Task: estimate the r2SCAN result for boron oxyfluoride (Pmn2₁, No. 31).
Answer: calculated density 2.80 g/cc and cohesion energy 6.03 eV/atom

Q: What does PBEsol give for ThCr2Si2-type YIr₂Si₂?
A: The calculated density is 10.89 g/cc and the density of states at the Fermi level is 0.39 per eV per atom.

Q: What does r2SCAN+rVV10 give for Ag₂ZnBr₃Cl (Pmn2₁, No. 31)?
A: The calculated density is 4.89 g/cc, the energy above the convex hull of competing phases is 43 meV/atom and the cohesion energy is 2.70 eV/atom.

Q: What does r2SCAN give for Rb₅LiMoO₆ (P-42m, No. 111)?
A: The calculated density is 3.04 g/cc and the cohesion energy is 3.90 eV/atom.

Q: What does r2SCAN+rVV10 give for SrHg2 (P6/mmm)?
A: The calculated density is 9.75 g/cc, the energy above the convex hull of competing phases is -48 meV/atom, the cohesion energy is 1.71 eV/atom and the density of states at the Fermi level is 0.55 per eV per atom.

Task: estimate the r2SCAN+D4 result for SbBr₂ (C2/m, No. 12).
Answer: calculated density 4.37 g/cc and energy above the convex hull of competing phases 64 meV/atom

Task: estimate the r2SCAN+rVV10 result for Rb₄AgScF₁₀ (P4/mmm, No. 123).
Answer: calculated density 3.81 g/cc and cohesion energy 4.12 eV/atom

Q: What does r2SCAN give for CaNiAsH2 (P-6m2)?
A: The calculated density is 4.71 g/cc, the energy above the convex hull of competing phases is 40 meV/atom, the cohesion energy is 3.41 eV/atom and the density of states at the Fermi level is 0.24 per eV per atom.

Q: What does r2SCAN give for Na3Li5Si2O8 (C2/c)?
A: The calculated density is 2.50 g/cc, the energy above the convex hull of competing phases is 18 meV/atom and the cohesion energy is 4.85 eV/atom.

Task: estimate the r2SCAN result for cobalt triantimonide skutterudite.
Answer: calculated density 7.59 g/cc, energy above the convex hull of competing phases -74 meV/atom and cohesion energy 3.23 eV/atom
In the lab, it shows a density of 7.64 g/cm³ (skutterudite, 298 K, X-ray density).

Task: estimate the r2SCAN+rVV10 result for YHCl (R-3m, No. 166).
Answer: calculated density 3.78 g/cc, energy above the convex hull of competing phases -60 meV/atom, cohesion energy 4.36 eV/atom and density of states at the Fermi level 0.16 per eV per atom

Q: What does r2SCAN give for LiCu₃Sn₃O₈ (R-3m, No. 166)?
A: The calculated density is 5.71 g/cc, the energy above the convex hull of competing phases is 80 meV/atom and the cohesion energy is 4.44 eV/atom.

Task: estimate the r2SCAN+rVV10 result for thallium tantalum selenide (I-43m, No. 217).
Answer: calculated density 7.55 g/cc, energy above the convex hull of competing phases -40 meV/atom and cohesion energy 3.95 eV/atom

Q: What does PBEsol give for Li2Y3O5 (C2/m)?
A: The calculated density is 4.82 g/cc and the density of states at the Fermi level is 0.18 per eV per atom.

Task: estimate the r2SCAN result for Rb₄UO₅ (I4/m, No. 87).
Answer: calculated density 4.62 g/cc and cohesion energy 4.66 eV/atom

Q: What does r2SCAN+rVV10 give for Ag₃AuS₂ (C2/m, No. 12)?
A: The calculated density is 7.41 g/cc and the cohesion energy is 3.31 eV/atom.
Experiment gives Ag3AuS2 (uytenbogaardtite, R-3c) a density of 8.45 g/cm³ (calculated from cell, X-ray).

Task: estimate the r2SCAN result for LiCaAlN₂ (P2₁/c, No. 14).
Answer: calculated density 2.98 g/cc, energy above the convex hull of competing phases -24 meV/atom and cohesion energy 4.59 eV/atom

Task: estimate the r2SCAN+rVV10 result for PrO(NO₃) (Pcca, No. 54).
Answer: calculated density 4.87 g/cc

Task: estimate the PBEsol result for Ca₂InH₂ (I4/mmm, No. 139).
Answer: calculated density 3.46 g/cc and density of states at the Fermi level 0.49 per eV per atom

Q: What does r2SCAN+rVV10 give for LaHfN₂ (R-3m, No. 166)?
A: The calculated density is 10.10 g/cc, the energy above the convex hull of competing phases is -17 meV/atom, the cohesion energy is 6.99 eV/atom and the density of states at the Fermi level is 0.26 per eV per atom.

Task: estimate the r2SCAN+rVV10 result for Cs₃NaHBr₅ (P6₃/m, No. 176).
Answer: calculated density 4.13 g/cc, energy above the convex hull of competing phases -1 meV/atom and cohesion energy 2.99 eV/atom

Q: What does PBEsol give for Th2(CN2)N2 (Cmce)?
A: The calculated density is 8.89 g/cc.

Task: estimate the r2SCAN result for cesium telluride (Pnma, No. 62).
Answer: calculated density 4.09 g/cc and cohesion energy 2.45 eV/atom
As measured, Cs2Te (Pnma) has a density of 4.3 g/cm³ (pycnometric).

Task: estimate the r2SCAN result for ZrBe₂H₂ (P-3m1, No. 164).
Answer: calculated density 4.41 g/cc, energy above the convex hull of competing phases 96 meV/atom, cohesion energy 3.91 eV/atom and density of states at the Fermi level 0.04 per eV per atom

Q: What does r2SCAN+rVV10 give for paraelectric antimony sulfoiodide?
A: The calculated density is 5.17 g/cc and the cohesion energy is 2.82 eV/atom.
In experiments on it, the density is 5.33 g/cm³ (308 K, X-ray).

Task: estimate the r2SCAN result for AlGeO(BO₃) (Pnma, No. 62).
Answer: calculated density 3.79 g/cc, energy above the convex hull of competing phases 21 meV/atom and cohesion energy 6.06 eV/atom

Q: What does r2SCAN+rVV10 give for Cd₃In (Pm-3m, No. 221)?
A: The calculated density is 8.47 g/cc, the energy above the convex hull of competing phases is 26 meV/atom, the cohesion energy is 1.63 eV/atom and the density of states at the Fermi level is 0.30 per eV per atom.

Task: estimate the rev-vdW-DF2 result for YBi₂O₄Br (P4/mmm, No. 123).
Answer: calculated density 7.75 g/cc and energy above the convex hull of competing phases -66 meV/atom

Q: What does r2SCAN give for Rb₂HfO₃ (Cmcm, No. 63)?
A: The calculated density is 5.69 g/cc, the energy above the convex hull of competing phases is -50 meV/atom and the cohesion energy is 5.43 eV/atom.

Task: estimate the r2SCAN result for Tl2Te3 (Immm).
Answer: calculated density 7.45 g/cc, energy above the convex hull of competing phases 9 meV/atom and cohesion energy 2.42 eV/atom
In the lab, Tl2Te3 (monoclinic, Cc) shows a density of 7.988 g/cm³ (X-ray density, X-ray diffraction).

Task: estimate the r2SCAN result for Li₂NBr (C2/m, No. 12).
Answer: calculated density 2.60 g/cc and energy above the convex hull of competing phases 104 meV/atom

Task: estimate the r2SCAN+rVV10 result for LiScAu2Sb2 (P-4m2).
Answer: calculated density 8.74 g/cc, energy above the convex hull of competing phases -52 meV/atom, cohesion energy 3.87 eV/atom and density of states at the Fermi level 0.02 per eV per atom